1. Ba2SiSnZn2 [P-6m2, #187], (11-20) surface plane, 4.5 Å slab: HISS theoretical band gap 0.94 eV
2. MgRhPdZn [F-43m]: vdW-DF-C09 theoretical band gap 0.00 eV
3. BH3Na [P-1, #2], (110) surface plane, 11.2 Å slab: HISS theoretical band gap 5.59 eV
4. Ca3W2N6 (calcium tungsten nitride) [I4/mmm, #139], (101) surface plane, 3.8 Å slab: HISS+SOC theoretical band gap 3.42 eV
5. Zn3In intermetallic [Cmcm, #63], (001) surface plane, 8.4 Å slab: HSE12 theoretical band gap 0.00 eV
6. Ca2Ta2O7 (calcium tantalum oxide) [C2/m, #12], (110) surface plane, 5.4 Å slab: PBEsol theoretical band gap 3.92 eV
7. LaAu2ZnGa2 intermetallic [P-3m1, #164], (11-20) surface plane, 8.8 Å slab: HSEsol theoretical band gap 0.00 eV
8. ThSi2-type Si2Y, (110) surface plane, 5.5 Å slab: HISS theoretical band gap 0.00 eV [expt.: bulk Si2Y (phase not stated): band gap = 0 eV (metallic, no gap)]
9. Al2Se3 (aluminum selenide) [Imm2, #44], (110) surface plane, 14.5 Å slab: GW (G₀W₀@r2SCAN) theoretical band gap 3.90 eV [expt.: bulk Al2Se3 (defect wurtzite, P63mc): band gap = 3.1 eV (300 K)]
10. Cu2CoBr4 (copper cobalt bromide) [I-42m, #121], (101) surface plane, 14.8 Å slab: r2SCAN+rVV10 theoretical band gap 1.07 eV
11. TaMoN2 (tantalum molybdenum nitride) [P-3m1, #164], (11-20) surface plane, 8.6 Å slab: HSE06 theoretical band gap 0.00 eV
12. NdPtIn intermetallic [P-62m, #189]: HSEsol theoretical band gap 0.00 eV
13. PbI2 (lead iodide) [P3m1, #156]: MGGAC theoretical band gap 3.09 eV [expt.: PbI2 (P-3m1): band gap = 2.55 eV]
14. V5W3Pd4 intermetallic [I4mm, #107]: r²SCAN theoretical band gap 0.00 eV
15. Mg3Y4Ru2 intermetallic [P2/m, #10], (110) surface plane, 6.8 Å slab: AM05 theoretical band gap 0.00 eV
16. Mg8Ag2In [Imm2], (010) surface, 21.3 Å film: HISS theoretical band gap 0.00 eV